Simulation summary

crystal; system; functional; remark; result
amorphous Ga-Zn mixed oxide with a molar Ga-to-Zn ratio of 1:1; "O atom (bonded to 1 Ga and 2 Zn; 3.40 Å from the defect) at interstitial H (charge +1; as a hydroxyl; nearest metals Ga at 2.4 Å, Zn at 2.6 Å, Zn at 2.9 Å, Ga at 3.2 Å and Zn at 3.2 Å)"; LAK on r²SCAN geometries; "such values missed their lab check; a learned potential made the glass; includes a lasting rearrangement of the glass"; ¹⁷O NMR quadrupolar coupling parameter C_Q 4.21 MHz
amorphous In-Ga mixed oxide with a molar In-to-Ga ratio of 3:1; "O atom (bonded to 3 In and 1 Ga; 2.82 Å from the defect) at interstitial H (charge -1; as a hydroxyl; nearest metals Ga at 2.4 Å, In at 2.6 Å, In at 2.7 Å, In at 2.8 Å and In at 2.9 Å)"; LAK on r²SCAN geometries; "such values missed their lab check; a learned potential made the glass; metals trap two of the electrons, and in HSE06 such forms are almost never as stable as charge +1; includes a lasting rearrangement of the glass; the sign means little, as η is near 1"; ¹⁷O NMR quadrupolar coupling parameter C_Q -1.86 MHz
amorphous In2O3; "O atom (bonded to 4 In; 3.73 Å from the defect) at an O vacancy holding one H (charge -1; as H on metal; the missing O was bonded to 3 In; nearest metals In at 1.7 Å, In at 1.9 Å, In at 2.2 Å, In at 3.3 Å and In at 3.7 Å)"; HSE06 on r²SCAN geometries; "such values missed their lab check; a learned potential made the glass; the structure isn't a minimum in HSE06; it may ionize in a larger cell; metals trap two of the electrons, and in HSE06 such forms are almost never as stable as charge +1"; ¹⁷O NMR quadrupolar coupling parameter C_Q -1.48 MHz
amorphous In-Zn mixed oxide with a molar In-to-Zn ratio of 1:1; "O atom (bonded to 2 In and 2 Zn; 3.70 Å from the defect) at interstitial H (charge -1; as a hydroxyl; nearest metals Zn at 2.3 Å, In at 2.5 Å, Zn at 2.5 Å, Zn at 2.7 Å and In at 3.0 Å)"; LAK on r²SCAN geometries; "such values missed their lab check; a learned potential made the glass; it may ionize in a larger cell; metals trap two of the electrons, and in HSE06 such forms are almost never as stable as charge +1; includes a lasting rearrangement of the glass"; ¹⁷O NMR quadrupolar coupling parameter C_Q 2.26 MHz
amorphous Ga2O3; "O atom (bonded to 3 Ga; 3.42 Å from the defect) at an O vacancy holding one H (charge +1; as H on metal; the missing O was bonded to 3 Ga; nearest metals Ga at 2.0 Å, Ga at 2.0 Å, Ga at 2.2 Å, Ga at 3.1 Å and Ga at 3.3 Å)"; HSE06 on r²SCAN geometries; "such values missed their lab check; a learned potential made the glass"; ¹⁷O NMR quadrupolar coupling parameter C_Q 5.21 MHz
In-Ga-Zn oxide (amorphous, 2:1:3 metal atomic ratio); O atom (bonded to 1 Ga and 2 Zn at 1.82 to 1.93 Å), defect-free, melt-quenched sample 5; LAK on r²SCAN geometries; "such values missed their lab check; a learned potential made the glass"; ¹⁷O NMR quadrupolar coupling parameter C_Q 4.44 MHz
amorphous Ga-Zn mixed oxide with a molar Ga-to-Zn ratio of 2:1; "O atom (bonded to 1 Ga and 2 Zn; 2.95 Å from the defect) at interstitial H (charge -1; as H on metal; nearest metals Ga at 1.5 Å, Ga at 3.3 Å, Zn at 3.3 Å, Ga at 3.3 Å and Ga at 3.4 Å)"; HSE06 on r²SCAN geometries; "such values missed their lab check; a learned potential made the glass; usually not the lowest form at this charge; includes a lasting rearrangement of the glass"; ¹⁷O NMR quadrupolar coupling parameter C_Q 4.57 MHz
amorphous In-Zn mixed oxide with a molar In-to-Zn ratio of 1:2; "O atom (bonded to 1 In and 3 Zn; 2.50 Å from the defect) at an O vacancy (charge 0; the missing O was bonded to 5 Zn; nearest metals Zn at 1.7 Å, Zn at 1.8 Å, Zn at 2.0 Å, Zn at 2.1 Å and Zn at 2.5 Å)"; HSE06 on r²SCAN geometries; "such values missed their lab check; a learned potential made the glass; it may ionize in a larger cell"; ¹⁷O NMR quadrupolar coupling parameter C_Q 1.81 MHz
In-Ga-Zn oxide (amorphous, 1:4:1 metal atomic ratio); "O atom (bonded to 1 In and 2 Ga; 3.11 Å from the defect) at interstitial H (charge -1; as a hydroxyl; nearest metals Ga at 2.2 Å, Ga at 2.7 Å, Ga at 2.7 Å, Ga at 2.8 Å and In at 3.0 Å)"; r2SCAN meta-GGA; "such values missed their lab check; a learned potential made the glass; metals trap two of the electrons, and in HSE06 such forms are almost never as stable as charge +1; includes a lasting rearrangement of the glass"; "¹⁷O NMR quadrupolar coupling parameter C_Q 4.64 MHz; EFG asymmetry parameter η 0.66"
amorphous In-Ga mixed oxide with a molar In-to-Ga ratio of 1:2; "O atom (bonded to 1 In and 2 Ga; 2.85 Å from the defect) at an O vacancy holding one H (charge -1; as H on metal; the missing O was bonded to 1 In and 3 Ga; nearest metals Ga at 1.7 Å, Ga at 1.9 Å, Ga at 2.2 Å, In at 2.5 Å and Ga at 3.4 Å)"; HSE06 on r²SCAN geometries; "such values missed their lab check; a learned potential made the glass; it may ionize in a larger cell; metals trap two of the electrons, and in HSE06 such forms are almost never as stable as charge +1"; ¹⁷O NMR quadrupolar coupling parameter C_Q 5.12 MHz
In-Ga-Zn oxide (amorphous, 3:2:1 metal atomic ratio); "O atom (bonded to 3 In and 2 Zn; to 3 In and 1 Zn without the defect; 3.96 Å from the defect) at an O vacancy holding one H (charge -1; as H on metal; the missing O was bonded to 1 In, 2 Ga and 1 Zn; nearest metals Ga at 1.8 Å, In at 1.9 Å, Ga at 2.3 Å, Zn at 2.3 Å and Ga at 3.5 Å)"; LAK on r²SCAN geometries; "such values missed their lab check; a learned potential made the glass; metals trap two of the electrons, and in HSE06 such forms are almost never as stable as charge +1"; ¹⁷O NMR quadrupolar coupling parameter C_Q 1.55 MHz
amorphous Ga-Zn oxide (Ga:Zn = 1:5); "O atom (bonded to 1 Ga and 2 Zn; 2.64 Å from the defect) at an O vacancy with one H 2.3 Å away (charge -1; as H on metal; the missing O was bonded to 2 Ga and 1 Zn; the metals nearest to the vacant site are Ga at 1.6 Å, Ga at 1.8 Å, Zn at 2.5 Å, Zn at 2.9 Å and Zn at 3.3 Å)"; r2SCAN meta-GGA; "such values missed their lab check; a learned potential made the glass; metals trap two of the electrons, and in HSE06 such forms are almost never as stable as charge +1"; "¹⁷O NMR quadrupolar coupling parameter C_Q 4.87 MHz; EFG asymmetry parameter η 0.36"
amorphous In-Ga mixed oxide with a molar In-to-Ga ratio of 2:1; O atom (bonded to 2 In and 2 Ga at 1.89 to 2.37 Å), defect-free, melt-quenched sample 8; LAK on r²SCAN geometries; "such values missed their lab check; a learned potential made the glass; the sign means little, as η is near 1"; ¹⁷O NMR quadrupolar coupling parameter C_Q -2.50 MHz
amorphous In-Ga mixed oxide with a molar In-to-Ga ratio of 1:1; "O atom (bonded to 2 In and 1 Ga; to 3 In and 1 Ga without the defect; 2.88 Å from the defect) at an O vacancy holding one H (charge -1; as H on metal; the missing O was bonded to 1 In and 2 Ga; nearest metals Ga at 1.7 Å, In at 2.0 Å, Ga at 3.0 Å, Ga at 3.5 Å and Ga at 3.5 Å)"; r2SCAN meta-GGA; "such values missed their lab check; a learned potential made the glass; it may ionize in a larger cell; metals trap two of the electrons, and in HSE06 such forms are almost never as stable as charge +1; includes a lasting rearrangement of the glass"; "¹⁷O NMR quadrupolar coupling parameter C_Q 2.83 MHz; EFG asymmetry parameter η 0.14"
amorphous Ga-Zn mixed oxide with a molar Ga-to-Zn ratio of 1:2; "O atom (bonded to 2 Ga and 2 Zn; 3.19 Å from the defect) at interstitial H (charge -1; as a hydroxyl; nearest metals Zn at 2.2 Å, Zn at 2.4 Å, Zn at 2.4 Å, Zn at 2.4 Å and Zn at 2.7 Å)"; r2SCAN meta-GGA; "such values missed their lab check; a learned potential made the glass; metals trap two of the electrons, and in HSE06 such forms are almost never as stable as charge +1; includes a lasting rearrangement of the glass; the sign means little, as η is near 1"; "¹⁷O NMR quadrupolar coupling parameter C_Q -3.43 MHz; EFG asymmetry parameter η 0.94"
amorphous In-Ga oxide (In:Ga = 1:5); "O atom (bonded to 3 Ga; 2.48 Å from the defect) at interstitial H (charge -1; as H on metal; nearest metals Ga at 1.6 Å, Ga at 1.9 Å, Ga at 2.6 Å, Ga at 2.9 Å and Ga at 3.0 Å)"; r2SCAN meta-GGA; "such values missed their lab check; a learned potential made the glass; usually not the lowest form at this charge"; "¹⁷O NMR quadrupolar coupling parameter C_Q 5.85 MHz; EFG asymmetry parameter η 0.71"
In-Ga-Zn oxide (amorphous, 1:1:4 metal atomic ratio); "O atom (of a hydroxyl; neighbours Zn at 2.04 Å (which has 5 O), Zn at 2.04 Å (4 O), Zn at 2.09 Å (4 O); H at 1.002 Å; 1.0 Å from the defect) at interstitial H (charge -1; as a hydroxyl; nearest metals Zn at 2.3 Å, Zn at 2.5 Å, Zn at 2.5 Å, Zn at 2.6 Å and Ga at 2.9 Å)"; LAK on r²SCAN geometries; "such values missed their lab check; a learned potential made the glass; it may ionize in a larger cell; metals trap two of the electrons, and in HSE06 such forms are almost never as stable as charge +1; includes a lasting rearrangement of the glass; the sign means little, as η is near 1"; "¹⁷O NMR quadrupolar coupling parameter C_Q -3.91 MHz; EFG asymmetry parameter η 0.96"
In-Ga-Zn oxide (amorphous, 5:1:3 metal atomic ratio); O atom (bonded to 4 In at 2.11 to 2.49 Å), defect-free, melt-quenched sample 5; LAK on r²SCAN geometries; "such values missed their lab check; a learned potential made the glass; the sign means little, as η is near 1"; ¹⁷O NMR quadrupolar coupling parameter C_Q -0.88 MHz
In-Ga-Zn oxide (amorphous, 1:3:2 metal atomic ratio); "O atom (bonded to 2 In, 1 Ga and 1 Zn; to 2 In and 1 Ga without the defect; 3.67 Å from the defect) at an O vacancy (charge 0; the missing O was bonded to 1 In, 1 Ga and 2 Zn; nearest metals In at 1.5 Å, Zn at 1.8 Å, Ga at 2.0 Å, Zn at 2.5 Å and Ga at 3.6 Å)"; LAK on r²SCAN geometries; "such values missed their lab check; a learned potential made the glass"; ¹⁷O NMR quadrupolar coupling parameter C_Q 3.52 MHz
In-Ga-Zn oxide (amorphous, 2:3:1 metal atomic ratio); "O atom (bonded to 1 In, 2 Ga and 1 Zn; 3.90 Å from the defect) at interstitial H (charge -1; as H on metal; nearest metals Zn at 1.7 Å, Zn at 2.0 Å, In at 2.4 Å, In at 2.8 Å and Ga at 3.6 Å)"; r2SCAN meta-GGA; "such values missed their lab check; a learned potential made the glass; usually not the lowest form at this charge; includes a lasting rearrangement of the glass"; "¹⁷O NMR quadrupolar coupling parameter C_Q 1.46 MHz; EFG asymmetry parameter η 0.65"
amorphous In-Zn oxide (In:Zn = 2:1); O atom (bonded to 3 In and 1 Zn at 2.09 to 2.20 Å), defect-free, quenched sample 6; r²SCAN with semicore states; "such values missed their lab check; a learned potential made the glass"; ¹⁷O NMR quadrupolar coupling parameter C_Q 3.09 MHz
amorphous In-Zn mixed oxide with a molar In-to-Zn ratio of 5:1; "O atom (bonded to 1 In and 2 Zn; 1.98 Å from the defect) at interstitial H (charge +1; as a hydroxyl; nearest metals Zn at 2.5 Å, In at 2.6 Å, In at 2.7 Å, In at 2.9 Å and In at 3.1 Å)"; LAK on r²SCAN geometries; "such values missed their lab check; a learned potential made the glass"; ¹⁷O NMR quadrupolar coupling parameter C_Q 2.94 MHz
amorphous In-Zn mixed oxide with a molar In-to-Zn ratio of 1:3; O atom (bonded to 4 Zn at 1.89 to 2.21 Å), defect-free, melt-quenched sample 6; r²SCAN with semicore states; "such values missed their lab check; a learned potential made the glass"; ¹⁷O NMR quadrupolar coupling parameter C_Q 3.08 MHz
In-Ga-Zn oxide (amorphous, 2:1:1 metal atomic ratio); "O atom (neighbours Zn at 1.93 Å (which has 4 O), In at 2.09 Å (6 O), In at 2.13 Å (5 O); 2.51 Å from the defect) at an O vacancy with one H 2.6 Å away (charge -1; as H on metal; the missing O was bonded to 2 In and 2 Zn; the metals nearest to the vacant site are Zn at 1.6 Å, In at 1.9 Å, In at 2.1 Å, Zn at 2.5 Å and Zn at 3.5 Å)"; HSE06 on r²SCAN geometries; "such values missed their lab check; a learned potential made the glass; metals trap two of the electrons, and in HSE06 such forms are almost never as stable as charge +1"; "¹⁷O NMR quadrupolar coupling parameter C_Q 4.52 MHz; EFG asymmetry parameter η 0.27"
In-Ga-Zn oxide (amorphous, 3:1:1 metal atomic ratio); "O atom (bonded to 2 In and 1 Zn; 3.45 Å from the defect) at an O vacancy (charge 0; the missing O was bonded to 2 In and 2 Zn; nearest metals Zn at 1.6 Å, Zn at 1.8 Å, In at 1.8 Å, In at 2.5 Å and Zn at 3.7 Å)"; LAK on r²SCAN geometries; "such values missed their lab check; a learned potential made the glass"; ¹⁷O NMR quadrupolar coupling parameter C_Q 4.02 MHz
In-Ga-Zn oxide (amorphous, 4:1:1 metal atomic ratio); O atom (bonded to 2 In and 1 Ga at 1.86 to 2.12 Å), defect-free, melt-quenched sample 7; LAK on r²SCAN geometries; "such values missed their lab check; a learned potential made the glass"; ¹⁷O NMR quadrupolar coupling parameter C_Q 3.77 MHz
amorphous Ga-Zn mixed oxide with a molar Ga-to-Zn ratio of 5:1; "O atom (bonded to 3 Ga; 3.59 Å from the defect) at an O vacancy holding two H (charge 0; as two H on metals; the missing O was bonded to 3 Ga; nearest metals Ga at 1.7 Å, Ga at 1.9 Å, Ga at 2.0 Å, Ga at 3.2 Å and Zn at 3.2 Å)"; r2SCAN meta-GGA; "such values missed their lab check; a learned potential made the glass; includes a lasting rearrangement of the glass"; "¹⁷O NMR quadrupolar coupling parameter C_Q 5.48 MHz; EFG asymmetry parameter η 0.27"
amorphous In-Zn mixed oxide with a molar In-to-Zn ratio of 1:5; "O atom (bonded to 2 In and 3 Zn; 3.66 Å from the defect) at interstitial H (charge -1; as a hydroxyl; nearest metals Zn at 2.5 Å, Zn at 2.5 Å, Zn at 2.6 Å, Zn at 2.7 Å and In at 2.9 Å)"; r2SCAN meta-GGA; "such values missed their lab check; a learned potential made the glass; it may ionize in a larger cell; metals trap two of the electrons, and in HSE06 such forms are almost never as stable as charge +1; includes a lasting rearrangement of the glass"; "¹⁷O NMR quadrupolar coupling parameter C_Q -0.93 MHz; EFG asymmetry parameter η 0.68"
In-Ga-Zn oxide (amorphous, 1:1:2 metal atomic ratio); "O atom (bonded to 3 In and 1 Zn; 3.89 Å from the defect) at an O vacancy holding one H (charge -1; as H on metal; the missing O was bonded to 1 In, 1 Ga and 1 Zn; nearest metals Ga at 1.7 Å, In at 2.2 Å, Zn at 2.4 Å, Zn at 3.1 Å and Zn at 3.2 Å)"; r2SCAN meta-GGA; "such values missed their lab check; a learned potential made the glass; it may ionize in a larger cell; metals trap two of the electrons, and in HSE06 such forms are almost never as stable as charge +1"; "¹⁷O NMR quadrupolar coupling parameter C_Q 2.69 MHz; EFG asymmetry parameter η 0.65"
In-Ga-Zn oxide (amorphous, 4:2:3 metal atomic ratio); "O atom (bonded to 3 In and 1 Zn; 2.56 Å from the defect) at an O vacancy with one H 2.2 Å away (charge -1; as H on metal; the missing O was bonded to 1 In, 1 Ga and 2 Zn; the metals nearest to the vacant site are Zn at 1.4 Å, Ga at 1.5 Å, Zn at 2.0 Å, In at 2.4 Å and Zn at 3.4 Å)"; LAK on r²SCAN geometries; "such values missed their lab check; a learned potential made the glass; it may ionize in a larger cell; metals trap two of the electrons, and in HSE06 such forms are almost never as stable as charge +1"; ¹⁷O NMR quadrupolar coupling parameter C_Q -2.92 MHz
amorphous In-Ga-Zn oxide (In:Ga:Zn = 10:1:1); O atom (bonded to 3 In at 2.05 to 2.12 Å), defect-free, quenched sample 6; r²SCAN with semicore states; "such values missed their lab check; a learned potential made the glass"; ¹⁷O NMR quadrupolar coupling parameter C_Q 4.41 MHz
In-Ga-Zn oxide (amorphous, 3:1:2 metal atomic ratio); "O atom (bonded to 1 In and 2 Ga; 3.17 Å from the defect) at an O vacancy holding two H (charge +2; as one H on metal and a hydroxyl; the missing O was bonded to 1 In and 2 Zn; nearest metals Zn at 1.9 Å, Zn at 2.0 Å, In at 2.1 Å, In at 3.3 Å and Ga at 3.4 Å)"; LAK on r²SCAN geometries; "such values missed their lab check; a learned potential made the glass"; ¹⁷O NMR quadrupolar coupling parameter C_Q 4.81 MHz